formula  space group  case  theory  lifetime of electrons at 2 eV by G0W0 [fs]  inelastic mean free path of electrons at 2 eV by G0W0 [nm]  lifetime of holes at 2 eV by G0W0 [fs]  inelastic mean free path of holes at 2 eV by G0W0 [nm]  inelastic mean free path of electrons at 5 eV by G0W0 [nm]
Fe-Pt-Al compound FePtAl$_{2}$  Fm-3m  start: r²SCAN  G0W0@r²SCAN  5.5  1.4  2.4  0.5  2.0